DFT results

Within transition-state theory on r2SCAN+rVV10, the reaction Ru(tmm)(CO)3 → Ru(tmm)(CO)2* + CO (Ru(tmm)(CO)3 = tricarbonyl(trimethylenemethane)ruthenium) at a full inhibitor layer of (dimethylamino)trimethylsilane (bound by SiMe3(NMe2) → SiC3H9* + C2H6N*; 0.8 per nm²) on clean a-HfO2 surface (A = 1.19 nm², P = 10 Pa) (remark: not checked against measurements; one patch of a glass that a learned potential made; with estimated vibrations) is found to have a log10 of the net rate per site in s⁻¹, ignoring competing reactions (150 °C) of -8.8, a log10 of the net rate per site in s⁻¹, ignoring competing reactions (250 °C) of -7.3 and a log10 of the net rate per site in s⁻¹, ignoring competing reactions (350 °C) of -6.2.